DFT results

crystal & space group & case & theory & remark & result \\
\hline
rhombohedral Zr$_5$B$_4$ & R$\bar{3}$m & - & LDA & - & density of states within about 0.2 eV of the Fermi energy 0.714 states/eV per atom \\
monoclinic CrSbBi & C2/m & - & r2SCAN+rVV10 & - & density of states within about 0.2 eV of the Fermi energy 0.610 states/eV per atom \\
Zn2Hg3SeTe4 & Immm & - & HSE06 & - & density of states within about 0.2 eV of the Fermi energy 0.304 states/eV per atom \\
tetragonal GaIn$_3$As$_4$ & I4/mmm & (001)-plane biaxial strain: -0.8% & r²SCAN & - & density of states within about 0.2 eV of the Fermi energy 0.533 states/eV per atom; strain energy 1.680 meV atom⁻¹; mean in-plane stress σ$_∥$ (positive = tensile) -1.448 GPa \\
RbSbV2O6 & I-42m & - & WC & - & density of states within about 0.2 eV of the Fermi energy 0.449 states/eV per atom; spin polarization P close to the Fermi level 56.93 %; maximum spin magnetic moment on a single atom 0.741 μB \\
tetragonal Pt$_4$S & P$\bar{4}$2$_1$c & P = 10 GPa & HSE06 & - & density of states within about 0.2 eV of the Fermi energy 0.248 states/eV per atom \\
orthorhombic CoIr$_5$Ta$_2$ & Amm2 & - & r²SCAN & - & density of states within about 0.2 eV of the Fermi energy 0.429 states/eV per atom \\
hexagonal BiIn & P$\bar{6}$m2 & [0001] axis strained uniaxially by -2% & r2SCAN+D3(BJ) & doubtful: the k-mesh, or the interpolation on it, may be too coarse & density of states within about 0.2 eV of the Fermi energy 0.516 states/eV per atom; strain energy 0.065 meV atom⁻¹; uniaxial normal stress (compression negative) -0.637 GPa \\